DFT results

We ran r²SCAN+rVV10 shifted to the HSE06 gap on Cs$_2$Ag$_2$PdBr$_6$ [C2/m] and found that its refractive index at 589 nm (at 37° from a) is 1.90, its refractive index at 589 nm (at 45° from c) is 2.24 and its refractive index at 589 nm (along b) is 2.24. When SrCuTeO$_6$ [P312] is calculated with r²SCAN shifted to the HSE06 gap, the refractive index at 589 nm (across c) is 3.19 and the refractive index at 589 nm (along c) is 2.35.